Computed values

At the DFT (PBEsol) level, NiZnGe (space group Imma) (remark: without LO-TO splitting) shows a highest optical phonon frequency at Γ of 311 cm-1.
At the DFT (PBEsol) level, Heusler MnNi2Al (remark: without LO-TO splitting) shows a highest optical phonon frequency at Γ of 326 cm-1.
At the DFT-LDA level, Na2AgAuSe2 (space group P-6m2) (remark: without LO-TO splitting) shows a highest optical phonon frequency at Γ of 200 cm-1.
At the DFT (PBEsol) level, CaAuLi (space group Imm2, no. 44) (under an applied pressure of 6 GPa) (remark: without LO-TO splitting) shows a highest optical phonon frequency at Γ of 420 cm-1.